Computed values

1. ordered SrSe0.75S0.25 (Pm-3m, No. 221): r²SCAN hole effective mass (harmonic mean over directions) 0.481 m0, enthalpy of mixing ΔH_mix from the Fm-3m end members SrSe and SrS 10.20 meV/atom